We ran r²SCAN, with a core hole on Tm4Pt17Al3 (space group Pmmm, orthorhombic) (element: Al) and found that its average Al 2p3/2 binding energy (core-hole method) is 73.08 eV and its maximum Al 2p3/2 BE difference between sites is 0.62 eV.
We ran r²SCAN, with a core hole on TmPt2Al (space group Fm-3m, cubic) (element: Al) and found that its average Al 2p3/2 binding energy (core-hole method) is 73.21 eV and its maximum Al 2p3/2 BE difference between sites is 0.00 eV.